Calculated properties

rSCAN run on AlCu(112̄0) surface [P6̄m2, No. 187], 9.8 Å thick film (remark: doubtful: it includes the strain energy of another functional's geometry) finished: surface energy = 1.15 J/m²
PBEsol run on ordered Zr₀.₅Ti₀.₅Ge(010) surface [Amm2, No. 38], 5.8 Å thick film (remark: doubtful: it includes the strain energy of another functional's geometry) finished: surface energy = 1.79 J/m²
PBE run on Pt2GeSi [P21/m], (010) surface, 7.3 Å film (remark: doubtful: it includes the strain energy of another functional's geometry) finished: surface energy = 1.27 J/m²
PET-MAD-S 1.6 (machine-learned potential) run on CdHg₂Se₃(112̄0) surface [P3m1, No. 156], 4.3 Å thick film finished: surface energy = 0.22 J/m²
r²SCAN+D3(BJ) run on aluminum (Al) [Fm3̄m, No. 225], (001) facet, 4.0 Å thick film finished: surface energy = 1.34 J/m² [expt.: Al (Fm-3m): mean surface energy = 1.14 J/m² (in ultra high vacuum or helium)]
PBEsol+D3 run on bismuth(III) selenide (Bi₂Se₃) [Pnma, No. 62], (100) facet, 17.5 Å thick film (remark: doubtful: it includes the strain energy of another functional's geometry) finished: surface energy = 0.38 J/m²
LDA+SOC run on ordered Sn₀.₅Ge₀.₅Te(010) surface [Cm, No. 8], 8.6 Å thick film (remark: doubtful: it includes the strain energy of another functional's geometry) finished: surface energy = 0.39 J/m²
PBEsol+D3(BJ) run on wurtzite indium antimonide(101̄0) surface, 12.1 Å thick film (remark: doubtful: it includes the strain energy of another functional's geometry) finished: surface energy = 0.58 J/m²
PBEsol run on InGaN2 [Pmn21], (100) surface, 8.5 Å film (remark: doubtful: it includes the strain energy of another functional's geometry) finished: surface energy = 1.50 J/m²
PET-OMat-S (machine-learned potential) run on bcc molybdenum(311) surface, 3.8 Å thick film finished: surface energy = 2.89 J/m² [expt.: Mo (bcc, Im-3m): mean surface energy = 2.2 J/m²]
r²SCAN+D3(BJ) run on silica (SiO₂) [P2₁, No. 4], (100) facet, 4.3 Å thick film (remark: doubtful: it includes the strain energy of another functional's geometry) finished: surface energy = 0.73 J/m² [expt.: SiO2 (amorphous): mean surface energy = 0.259 J/m² (296 K, heat of solution)]
r²SCAN+D3(BJ)-ATM run on tetragonal SrTiO3 [I4/mcm], (100) surface, 8.3 Å film finished: surface energy = 1.41 J/m²
rSCAN run on silver pertechnetate (AgTcO₄) [I4₁/a, No. 88], (001) facet, 11.1 Å thick film (remark: doubtful: it includes the strain energy of another functional's geometry) finished: surface energy = 0.20 J/m²
SevenNet-l3i5 (machine-learned potential) run on InAlO₃(100) surface [C2/m, No. 12], 12.8 Å thick film finished: surface energy = 0.38 J/m²
PET-OMAD-S (machine-learned potential) run on GaAlS₃(001) surface [C2/m, No. 12], 6.8 Å thick film finished: surface energy = 0.69 J/m²
SevenNet-l3i5 (machine-learned potential) run on VTaC2 [P4/mmm], (110) surface, 8.6 Å film finished: surface energy = 1.67 J/m²
PBE run on Al₂CS(112̄0) surface [R3̄m, No. 166], 9.6 Å thick film finished: surface energy = 1.42 J/m²
PET-OMat-S (machine-learned potential) run on SrAg₂As₂(100) surface [P4/nmm, No. 129], 6.6 Å thick film finished: surface energy = 0.58 J/m²
PET-MAD-S 1.6 (machine-learned potential) run on WSiGe(010) surface [Pmmn, No. 59], 12.1 Å thick film finished: surface energy = 1.66 J/m²
PBE run on PbGe [F-43m], (110) surface, 9.1 Å film finished: surface energy = 0.48 J/m²
SevenNet-0 (machine-learned potential) run on NiW(110) surface [P4/mmm, No. 123], 7.5 Å thick film finished: surface energy = 2.76 J/m²
PBE run on CaCdF4 [P4/mmm], (101) surface, 12.7 Å film finished: surface energy = 0.34 J/m²
PBE run on MoC [F-43m], (110) surface, 11.5 Å film (remark: doubtful: it includes the strain energy of another functional's geometry) finished: surface energy = 1.74 J/m²
PET-MAD-S 1.6 (machine-learned potential) run on Pd₂InAs(100) surface [Pmn2₁, No. 31], 5.3 Å thick film finished: surface energy = 1.08 J/m²
SevenNet-l3i5 (machine-learned potential) run on Ag₂NiSn(100) surface [Pmn2₁, No. 31], 9.1 Å thick film finished: surface energy = 0.77 J/m²
PBE run on beta′-CuZn(110) surface, 12.4 Å thick film (remark: doubtful: it includes the strain energy of another functional's geometry) finished: surface energy = 1.05 J/m²
RPBE run on Hf₂TaNbC₄(110) surface [P4/mmm, No. 123], 6.8 Å thick film (remark: doubtful: it includes the strain energy of another functional's geometry) finished: surface energy = 1.41 J/m²
PET-OMAD-S (machine-learned potential) run on NaInSeTe(100) surface [C2/m, No. 12], 8.0 Å thick film finished: surface energy = 0.13 J/m²
PBE run on Mg₅ZnO₆(100) surface [C2/m, No. 12], 6.3 Å thick film (remark: doubtful: it includes the strain energy of another functional's geometry) finished: surface energy = 0.95 J/m²
SevenNet-0 (machine-learned potential) run on rutile vanadium dioxide(100) surface, 6.9 Å thick film finished: surface energy = 0.67 J/m²
PBE run on Al3Sn [I4/mmm], (100) surface, 8.5 Å film (remark: doubtful: it includes the strain energy of another functional's geometry) finished: surface energy = 0.53 J/m²
PBEsol run on HfTa₃(010) surface [Cmmm, No. 65], 7.1 Å thick film finished: surface energy = 2.29 J/m²